Calculated properties

SCAN+rVV10 predicts that Gd₂AsO₂ (space group I4/mmm) has a density of states within about 0.2 eV of the Fermi level of 0.161 states/eV per atom, a spin polarisation near the Fermi level of -7.00 % and a largest spin moment on one atom of 6.835 μB.